compound; space group; functional; alloy formation enthalpy from the P4/mmm parent compounds MnCo2Ni and MnCu2Ni [meV/atom]
orthorhombic MnCoCuNi; Pmmm; PET-OMat-S (machine-learned potential); 28.47